Q: What does r²SCAN+rVV10 give for the Cu adatom on pseudomorphic 2 ML Ag/W(110) (remark: this method missed its lab check on metal adatoms; a lower site may have been missed; the added element's arrangement is assumed)?
A: The adsorption energy referenced to the isolated gas-phase atom (negative if bound) is -2.956 eV.

Q: What does DFT-PBEsol give for a single Ru adatom on Cu(110) under 1.5% of biaxial compression (remark: the same calculation in r2SCAN+rVV10 missed its lab check on metal adatoms)?
A: The adsorption energy referenced to the isolated gas-phase atom (negative if bound) is -5.121 eV.

Q: What does r²SCAN+rVV10 give for a single Hf adatom on Co(0001) (remark: this method missed its lab check on metal adatoms)?
A: The adsorption energy referenced to the isolated gas-phase atom (negative if bound) is -6.341 eV.

Q: What does DFT-PBEsol give for a cobalt adatom on molybdenum (110) (remark: the same calculation in r2SCAN+rVV10 missed its lab check on metal adatoms; functionals disagree on its spin)?
A: The adsorption energy referenced to the isolated gas-phase atom (negative if bound) is -5.231 eV.

Q: What does RPBE give for an iridium adatom on rhodium (110) (remark: the same calculation in r2SCAN+rVV10 missed its lab check on metal adatoms; functionals disagree on its spin)?
A: The adsorption energy referenced to the isolated gas-phase atom (negative if bound) is -5.522 eV.

Task: estimate the r²SCAN+rVV10 result for a single Pt adatom on bare AlN(10-10) (remark: this method missed its lab check on metal adatoms).
Answer: adsorption energy referenced to the isolated gas-phase atom (negative if bound) -4.234 eV

Q: What does DFT-PBEsol give for a single Ga adatom on bare GaN(10-10) (remark: the same calculation in r2SCAN+rVV10 missed its lab check on metal adatoms)?
A: The adsorption energy referenced to the isolated gas-phase atom (negative if bound) is -2.394 eV.

Task: estimate the r²SCAN+rVV10 result for a single P atom adsorbed on clean InP(110) (remark: not checked against measurements).
Answer: adsorption energy referenced to the isolated gas-phase atom (negative if bound) -2.334 eV

Task: estimate the RPBE result for a gold adatom on aluminum (111) (remark: the same calculation in r2SCAN+rVV10 missed its lab check on metal adatoms).
Answer: adsorption energy referenced to the isolated gas-phase atom (negative if bound) -2.879 eV

Task: estimate the HSE06+D3(BJ)//r²SCAN+rVV10 result for one Co adatom on Si(111):Cl (one Cl on each surface Si) (remark: the same calculation in r2SCAN+rVV10 missed its lab check on metal adatoms; the adatom is metastable, as it's lower once it enters or rearranges the surface; it lies within the top layers, so is no ordinary adatom).
Answer: adsorption energy referenced to the isolated gas-phase atom (negative if bound) -1.937 eV

Q: What does RPBE give for a single Ag adatom on Ta(110) (remark: the same calculation in r2SCAN+rVV10 missed its lab check on metal adatoms)?
A: The adsorption energy referenced to the isolated gas-phase atom (negative if bound) is -2.607 eV.

Task: estimate the rev-vdW-DF2 result for a single C atom adsorbed on clean TiC(100) (remark: not checked against measurements).
Answer: adsorption energy referenced to the isolated gas-phase atom (negative if bound) -6.831 eV